Q: What does DFT-r2SCAN give for Sr2Pt6SiP [No. 166]?
A: The 400–700 nm absorption cross section per volume of a sphere in water in the small-particle limit is 17 μm²/μm³ and the 700–1350 nm absorption cross section per volume of a sphere in water in the small-particle limit is 6.8 μm²/μm³.

Task: estimate the DFT-r2SCAN result for AlRuO4 [No. 14].
Answer: b-axis hole effective mass 2.3 m_e, m_h at 2° to the (100) plane normal 3.4 m_e and m* of holes at 2° from the c-axis 3.8 m_e

Task: estimate the DFT-r2SCAN result for Y6Co2Zn [Immm].
Answer: partial DOS of Y 4d states at E_F per eV and Y atom 0.75, partial DOS of Co 3d states at E_F per eV and Co atom 0.54 and partial DOS of Zn 3d states at E_F per eV and Zn atom 0.011

Task: estimate the DFT-r2SCAN result for MgP6N12H4 [Cmce].
Answer: splitting of the top two valence bands 0.00 eV

Task: estimate the r2SCAN+rVV10 result for SrAuBi2 [No. 63].
Answer: CIE L* 77, redness (a*) 0.00, CIELAB b* (+ yellow, − blue) 0.00 and C* value in CIELAB color space 0.00

Q: What does DFT-r2SCAN give for TbIr2B2 [Fddd]?
A: The real part ε_1 of the complex permittivity for 633 nm light is 6.9 and the imaginary part of the dielectric constant at a wavelength of 633 nm is 10.

Task: estimate the DFT-r2SCAN result for Sr2Mg5Ga3 [Cmc21].
Answer: average net Bader charge per Sr atom 1.25 e, average net Bader charge per Mg atom 1.17 e and average net Bader charge per Ga atom -2.78 e

Task: estimate the r2SCAN+rVV10 result for AgSn2TeSe3 [No. 166].
Answer: cell volume per atom 27.6 Å³/atom